Computed values

Compound, Space group, System, Theory, Remark, Computed largest energy gap near the Fermi level [eV], Computed occupied-unoccupied gap [eV]
rubidium thallium oxide RbTlO, P4/nmm, "Cl_O, 1/8 substitution", rSCAN, "doubtful: the moment doesn't fit the electron count, so bands are partly filled on this k-mesh", 0.821, 0.000